DFT results

compound & system & theory & remark & ΔE$_{B}$(Si 2p) referenced to the mean E$_{B}$ inside the Si without the defect [eV] \\
\hline
SiO2 on Si(001) (model 2) & Si atom (bonded to 1 O at 1.64 Å, 1 H at 1.65 Å and 2 Si at 2.33 to 2.35 Å; bonded to the added H; 2.8 Å into the Si from the interface) at an O vacancy with added H (charge +1; 1.3 Å into the Si from the interface) in a stack & r2SCAN ΔSCF on HSE06 geometries & atoms' shifts narrowly missed their lab check; one small model of the interface; the frozen core made Si's shifts 12% too large in test molecules & 2.01 \\